First-principles data

We ran r²SCAN with spin–orbit coupling on triclinic lithium tetramolybdate (Li2Mo4O13) [P-1, no. 2] and found that its r²SCAN bandgap including SOC is 2.53 eV. When orthorhombic Mg4Te3S [Pmm2, no. 25] is calculated with r²SCAN with spin–orbit coupling, the r²SCAN bandgap including SOC is 2.30 eV. We ran r²SCAN with spin–orbit coupling on triclinic C28H38Cl2Cu2N2P2PtS2 [P-1, no. 2] and found that its r²SCAN bandgap including SOC is 2.53 eV. When orthorhombic Cu2TlCsI4 [I222, no. 23] is calculated with r²SCAN with spin–orbit coupling, the r²SCAN bandgap including SOC is 2.25 eV.